Formula  Symmetry  Case  Method  Remark  DOS near EF (about ±0.4 eV) [states/eV per atom]
monoclinic Si₇C  C2/m  -  revTPSS  -  0.099
L12 TiZn₃  Pm3̄m  neutral Ti-on-Zn antisite defect, periodic cell with 32 atoms  DFT (PBEsol)  doubtful: the average over energy may be far from the value at the Fermi level itself, and can even change the other way  0.712